| formula | symmetry | system | functional | remark | result |
|---|---|---|---|---|---|
| non-crystalline In–Ga–Zn oxide with [In]:[Ga]:[Zn] = 4:2:3 | - | O vacancy (charge +1; the missing O was bonded to 1 In, 1 Ga and 1 Zn; nearest metals Ga at 1.9 Å, Zn at 2.4 Å, In at 2.5 Å, Zn at 2.9 Å and In at 3.5 Å) | hybrid DFT (HSE06) | not checked against measurements; a learned potential made the glass; it may ionize in a larger cell | energy with respect to the mean of the two adjacent charge states (positive means this state is never stable) 0.11 eV |
| non-crystalline In–Ga–Zn oxide with [In]:[Ga]:[Zn] = 10:1:1 | - | Ga atom (with a share of the trapped electrons; neighbours O at 1.82, 1.89 and 1.89 Å; nearest metal In at 3.05 Å; 1.81 Å from the defect) at an O vacancy (charge 0; the missing O was bonded to 2 In and 1 Ga; nearest metals Ga at 1.8 Å, In at 2.1 Å, In at 2.6 Å, In at 3.1 Å and In at 3.2 Å) | r2SCAN ΔSCF | not checked against measurements; a learned potential made the glass; it may ionize in a larger cell | Ga 2p chemical shift in binding energy, referenced to the average of all Ga sites in the defect-free film -0.77 eV |
| 3C-SiC | F-43m | Sr on C's site, charge +4, no free-carrier scattering, 1e20 defects/cm³ | PBEsol (partly with r2SCAN force constants) + T-matrix and Boltzmann transport | the same calculation in r2SCAN missed its lab check on dopants that give free carriers; the defect's scattering is probably a little low; from a small supercell, whose images affect the defect strongly; rough, as an atom is too loosely held to be harmonic | phonon heat conductivity at a temperature of 200 K 204 W/(m·K); phonon heat conductivity at a temperature of 400 K 133 W/(m·K); phonon heat conductivity at a temperature of 600 K 100 W/(m·K) |
| CsCl-type LiAg | Pm-3m | - | hybrid DFT (HSE06) | not checked against measurements | ballistic-limit conductance per cross-sectional area, current crossing the (001) plane 0.781 ×10¹⁵ S/m²; ballistic-limit conductance per cross-sectional area, current crossing the (110) plane 0.755 ×10¹⁵ S/m²; ballistic-limit conductance per cross-sectional area, current crossing the (111) plane 0.814 ×10¹⁵ S/m²; ballistic conductance per area, mean over all planes 0.782 ×10¹⁵ S/m² |
| monoclinic O₂Zr | P2₁/c, No. 14 | C-on-O substitution, charge +1, spin 1/2, on the O site with 3 Zr at a mean 2.09 Å, about C1 symmetry, nucleus: Zr with 6 O at 2.05 to 2.30 Å and 1 C at 2.50 Å, 2.5 Å from the atom with the most spin | DD-PBE0 on HSE06 geometries | this charge is never the stable one; the isotropic part is numerically unsure by about 3 MHz; the isotropic part lacks core polarization | a_iso(⁹¹Zr) -57.7 MHz |
| individual Co atom on the (111) surface of Pt | - | - | transition-state theory on r2SCAN+rVV10 | this method missed its lab check on barriers | jump rate per path along the easiest diffusion direction at 25 °C 1.9e+09 s⁻¹; jump rate per path along the easiest diffusion direction at 100 °C 6.5e+09 s⁻¹; jump rate per path along the easiest diffusion direction at 250 °C 2.7e+10 s⁻¹ |
| β-N₄Si₃ | P6₃/m, No. 176 | As-on-Si substitution, net spin moment: 1 μB for charge -2, 0 μB for charge -3 | HISS | it has rearranged away from the named sites; one charge is never the lowest (negative U); such values missed their lab check | emission FWHM at 0 K for hole capture in charge state -3 0.59 eV |
| InGaZnO₄ in the amorphous state | - | O atom (bonded to 1 Ga and 2 Zn; 3.88 Å from the defect) at an O vacancy holding one H (charge -1; as H on metal; the missing O was bonded to 1 In and 3 Zn; nearest metals In at 1.4 Å, Zn at 2.2 Å, Zn at 2.4 Å, Zn at 3.0 Å and In at 3.2 Å) | DFT (r2SCAN) | such values missed their lab check; a learned potential made the glass; metals trap two of the electrons, and in HSE06 such forms are almost never as stable as charge +1; includes a lasting rearrangement of the glass | ¹⁷O quadrupole coupling C_Q (eQV_zz/h) 4.80 MHz; ηQ 0.07 |